Compound, Symmetry, Functional, Formation enthalpy [eV per atom], lab value
FeAs, P4/nmm, r2SCAN meta-GGA, 0.10, "FeAs (westerveldite, Pnma): formation enthalpy -43.51 kJ/mol (298.15 K)"
bismuth manganese trioxide (BiMnO₃), "Cc, #9", r2SCAN+U+rVV10, -1.70, -
HgVCl₄, "Imma, #74", PBE+U, -1.20, -
YCCl, P21/c, r2SCAN+rVV10, -1.50, -
Ba2NBr, R-3m, HSEsol, -1.36, -
Ra₂ThP₂, "R3̄m, #166", r2SCAN+rVV10, -1.18, -
BaMgTe₂, "I4̄2d, #122", HSEsol, -1.42, -
double perovskite Sr₂ScTaO₆, "P2₁/c, #14", GGA-PBE, -3.20, -
Ho₂MgO₄, "Fd3̄m, #227", r2SCAN meta-GGA, -3.48, -
SrTh2O4(O2), P63/mmc, r2SCAN meta-GGA, -3.40, -
V₄Ni₅Sb₅, "I4̄, #82", r2SCAN meta-GGA, -0.24, -
LaBiMn₂O₆, "Cc, #9", r2SCAN+U, -2.33, -
O₂H₄SeBr₂, "P1, #1", r2SCAN+D4, -0.69, -
LuScF₆, "I4̄m2, #119", HSE06 hybrid DFT, -4.12, -
NaCu2VSe4, P1, r2SCAN+rVV10, -0.70, -
BaBiSe₂F, "P4/nmm, #129", r2SCAN+rVV10, -1.97, -